Simulation summary

compound & case & functional & remark & integral formation energy per adsorbate at 4.4 nm⁻², Ti(s)/CH$_{4}$(g)/H$_{2}$(g) references [eV] \\
\hline
adlayer of TiCp on Si-terminated C49-TiSi2(021) (axes a < c < b) & supercell area of 1.36 nm² & optB88-vdW//rev-vdW-DF2 & not checked against measurements; at best metastable in rev-vdW-DF2 & 4.00 \\